Within r2SCAN+rVV10, trigonal SiO2(10-10) deposited on hexagonal Ru(0001) (remark: this method missed its lab check) is found to have an electronic permittivity of the film along the normal of 2.43.
Within r2SCAN+rVV10, orthorhombic ZrO2(110) deposited on cubic Au(110) (remark: this method missed its lab check) is found to have an electronic permittivity of the film along the normal of 5.11.
tetragonal ZrO2(101) deposited on cubic Al(111) was studied in r2SCAN+rVV10 (remark: this method missed its lab check), where its electronic permittivity of the film along the normal equals 5.12.
Within r2SCAN+rVV10, monoclinic Nb2O5(100) deposited on hexagonal Ru(0001) (remark: carriers leaked into the film; this method missed its lab check) is found to have an electronic permittivity of the film along the normal of 5.84.